Computed values

rhombohedral F<sub>6</sub>FrOs (11-20) surface [R-3], 8.1 Å film
functional: r²SCAN
mean distance to the nearest neighbour: 2.043 Å
distance between the film's outermost nuclei: 6.905 Å
shortest distance between two atoms: 1.877 Å

SrAg6Zn6 [C2/m], neutral Ag interstitial, 26-atom cell, from the pure elements
functional: optB86b-vdW
remark: doubtful: it includes the strain energy of another functional's geometry
defect formation energy: 1.77 eV

orthorhombic GeHgSe [Pmn2<sub>1</sub>]
functional: PET-OMat-S (machine-learned potential)
remark: doubtful: it relaxed to a cell whose proportions differ from the given one's by over 8%; without LO-TO splitting
top optical phonon: 219 cm-1

Ca2N2I [C2/c], (010) surface, 4.1 Å film
functional: GGA-PBEsol
surface energy: 0.60 J/m2

Ge2Si3 [C2/c], (001) surface, 15.5 Å film, hydrogen-capped
functional: WC
ionization energy: 4.55 eV

tetragonal CuIn<sub>3</sub>Sr [I4mm], Ba<sub>Sr</sub> defect, 1 in 5
functional: GGA-PBEsol
density of states within about 0.4 eV of the Fermi level: 0.402 states/eV per atom

cubic Ir<sub>3</sub>Mn (111) surface [Pm-3m], 8.7 Å film
functional: r²SCAN
density of states within about 0.2 eV of the Fermi level: 1.186 states/eV per atom
spin polarisation near the Fermi level: 25.86 %
largest spin moment on one atom: 3.998 μB

orthorhombic BGa<sub>3</sub>P<sub>4</sub> [Amm2], P<sub>i</sub><sup>0</sup> defect, 32-atom cell
functional: r2SCAN+D4
computed gap between filled and empty levels: 0.000 eV

tetragonal AuRu<sub>4</sub>Sc<sub>5</sub> (110) surface [P4/mmm], 4.5 Å film
functional: PET-MAD-S 1.6 (machine-learned potential)
surface energy: 1.90 J/m2

CuK<sub>2</sub>O<sub>2</sub>, (110)-oriented film, about 11 Å thick (on the ordered crystal's own axes), with Hg for the outermost Cu
functional: TM
net moment: 0.10 μB/atom

monoclinic Al<sub>2</sub>Sn<sub>4</sub>Sr<sub>3</sub> [C2/m], Ga<sub>Al</sub> defect, 1 in 6
functional: MS2
density of states within about 0.4 eV of the Fermi level: 0.225 states/eV per atom

tetragonal AgAl<sub>3</sub>Ga<sub>3</sub>Sr [P4mm]
functional: r2SCAN+SOC
density of states within about 0.4 eV of the Fermi level: 0.250 states/eV per atom
energy of mixing from SrAgAl6 and SrAgGa6 in the P4/mmm structure: -27.08 meV/atom

hexagonal CaGeZn (10-10) surface [P-62m], 11.9 Å film
functional: LDA
density of states within about 0.2 eV of the Fermi level: 0.264 states/eV per atom

cubic CuHfMgNi [F-43m], Co<sub>Cu</sub> defect, 1 in 8
functional: mBEEF
density of states within about 0.4 eV of the Fermi level: 0.615 states/eV per atom

cubic CoIrSc<sub>2</sub> [Fm-3m]
functional: GGA-PBEsol
density of states within about 0.2 eV of the Fermi level: 0.344 states/eV per atom
mean Fermi velocity: 4.623 10⁵ m/s
spin polarisation near the Fermi level: 33.89 %
largest spin moment on one atom: 0.411 μB

CaMgSi2P4 [I-4]
functional: LDA
computed band gap: 0.93 eV

orthorhombic SiV<sub>5</sub> (010) surface [Cmmm], 12.2 Å film
functional: HSE
computed band gap: 0.00 eV

monoclinic NNbO<sub>3</sub>Zr (100) surface [P2<sub>1</sub>], 14.9 Å film
functional: HSE
electron affinity: 3.93 eV

tetragonal Ba<sub>2</sub>F<sub>2</sub>Fe<sub>2</sub>OSe<sub>2</sub> [I4/mmm], v<sub>F</sub><sup>0</sup> defect, 36-atom cell
functional: r²SCAN
density of states within about 0.4 eV of the Fermi level: 0.122 states/eV per atom
spin polarisation near the Fermi level: -99.24 %
net spin moment of the cell: 31 μB
largest spin moment on one atom: 3.396 μB

cubic NbRhTaTi (110) surface [F-43m], 4.5 Å film
functional: GGA-PBEsol
work function: 4.39 eV

Au<sub>3</sub>BaGe, (100)-oriented film, about 12 Å thick (on the ordered crystal's own axes)
functional: r²SCAN
density of states within about 0.2 eV of the Fermi level: 0.361 states/eV per atom

tetragonal MgRbSb (100) surface [P4/nmm], 12.1 Å film
functional: GGA-PBEsol
surface energy: 0.45 J/m2

orthorhombic AsCaMn<sub>2</sub>N [Cmcm], v<sub>Ca</sub><sup>0</sup> defect, 30-atom cell
functional: r²SCAN
mean outward shift of the defect site's first shell of neighbours: 0.197 Å
largest shift of a host atom: 0.203 Å

trigonal Ag<sub>7</sub>Pd<sub>2</sub> (0001) surface [P-31m], 6.9 Å film
functional: r²SCAN
surface energy: 0.95 J/m2